Simulation summary

the aqueous equilibrium [Fe(C2H7NO)(H2O)4]²⁺ + C2H7NO ⇌ [Fe(C2H7NO)2(H2O)2]²⁺ + 2 H2O, ligand, in any protonation state: ethanolamine
functional: ωB97M-V/C-PCM//B3LYP-D4 with no outer waters
remark: the same calculation in ωB97M-V/SMD missed its lab check
log10 K_assoc at T = 25 °C: 6.5

aqueous conversion of [Ru(C2H7NO)(OH)(H2O)4]⁺ (octahedral, singlet, ligand bound by 1 amine N, protonated at alcohol O) to [Ru(C2H7NO)(OH)(H2O)3]⁺ (octahedral, singlet, ligand bound by 1 alcohol OH and 1 amine N, protonated at coordinated alcohol O), balanced by liquid water; ligand, in any protonation state: ethanolamine
functional: PBE0-D3(BJ)/SMD//B3LYP-D4 with no outer waters
remark: not checked against measurements
ΔG° at 25 °C: -0.8 kJ mol⁻¹

amorphous gallium zinc oxide with an atomic Ga:Zn ratio of 5:1, Ga atom (bonded to 4 O; 3.74 Å from the defect) at interstitial H (charge -1; as a hydroxyl; nearest metals Ga at 2.4 Å, Zn at 2.5 Å, Zn at 2.5 Å, Ga at 2.6 Å and Ga at 2.7 Å)
functional: HSE06 on r²SCAN geometries
remark: such values missed their lab check; a learned potential made the glass; metals trap two of the electrons; includes a lasting rearrangement of the glass
⁷¹Ga quadrupole coupling constant (C_Q): 10.7 MHz

cubic ruthenium aluminide in Pm-3m, cubic, vacancy-assisted scandium migration, on the Al sublattice, in a pair with one Al vacancy
functional: r²SCAN
remark: a structure wasn't relaxed in its final electronic state
q_Bader(Sc) at the transition state: 1.50 e
m_Sc at the TS: 0 Bohr magnetons
V_rel (saddle point): 7.6 Å3
nearest scandium-ruthenium distance at the transition state: 2.63 angstrom
nearest scandium-aluminum distance at the transition state: 2.95 angstrom

gas-phase oxygen atom transfer (OAT) reaction of IrH(PF3)3 with N2O forming IrH(O)(PF3)3 and N2
functional: ωB97X-D3(BJ)
TS entropy for step 2 of 2 at 298 K and 1 bar relative to the separated reactants, triplet path: -145.3 J/(mol K)
zero-point contribution to the transition-state enthalpy relative to the separated reactants, triplet path, step 2 of 2: -6.8 kJ mol⁻¹

reaction Ir(C2H4)2(acac)* → Ir(C2H4)(acac)* + C2H4* on Ir(111) precovered with 5.6 NH per nm², 1.61 nm² cell, acac: acetylacetonate
functional: optB88-vdW//rev-vdW-DF2
remark: the same calculation in rev-vdW-DF2 missed its lab check on clean surfaces' barriers; the layer has a lower arrangement that the search missed; the layer rearranges into a higher form than its reference, and a lower one may exist; the search may have missed a lower arrangement of the layer; any barrier to entering the layer is left out
apparent activation energy relative to the gas-phase reactant: -0.43 eV

hexagonal gallium nitride, iron–lithium defect pair (Fe_Ga–Li_Ga), energetically preferred configuration in each charge state
functional: HSE06
remark: not checked against measurements
ΔE^f (q = -1, EF = Ev, hydrostatic, ΔV/V0 = -1.5%): 33 meV
ΔE^f (q = -1, EF = Ev, hydrostatic, ΔV/V0 = +1.5%): -46 meV
E_form(ε_biax = -2%) − E_form(ε_biax = 0), (001) plane, q = -1, EF = EV: -16 meV
E_form(ε_biax = +2%) − E_form(ε_biax = 0), (001) plane, q = -1, EF = EV: -247 meV
formation enthalpy change of the defect in charge state -1 with uniaxial loading along [100] to -1% strain, preferred orientation, Fermi energy at the valence-band edge: -40 meV
formation enthalpy change of the defect in charge state -1 with uniaxial loading along [100] to +1% strain, preferred orientation, Fermi energy at the valence-band edge: -59 meV

rutile germania in P42/mnm, tetragonal, nitrogen–nitrogen defect pair (N_O–N_O), charge 0, spin 1, about C2h symmetry, nucleus: O with 3 Ge at 1.88 to 1.92 Å, 2.69 Å from the atom with the most spin, mean of 4 alike
functional: HSE06
¹⁷O isotropic hyperfine coupling constant: -3.30 MHz
¹⁷O anisotropic hfi parameter (A∥ − a)/2: -1.73 MHz
¹⁷O quadrupole coupling constant: 7.85 MHz
EFG asymmetry parameter η: 0.06
∫(ρ↑ − ρ↓) dV over the atom's Voronoi cell: 0.018 electrons
spin-up minus spin-down s occupation in the atom's PAW sphere: 0.001 electrons